DFT results

Br6CdV2 in #12, 2D form, 2 layers thick
functional: r²SCAN+D3(BJ)
remark: not the ground state
net magnetic moment: 0.67 μB per atom

InGaAlP3 in Pm, Sb substituting for Ga (site 1 of 2), 1 in 4
functional: vdW-DF-C09
remark: doubtful: it includes the strain energy of another functional's geometry
substitution energy: 2.44 eV